Crystal & Symmetry & System & Theory & Remark & d(Si–Si) (most elongated Si–Si bond, tensile strain ε = 26.2%) [Å] \\
\hline
hafnium disilicide (HfSi₂) & Cmcm & C49 phase (c < a < b setting), uniaxial tension along [001], lateral stresses relaxed & r²SCAN & past the first instability in r2SCAN & 2.727 \\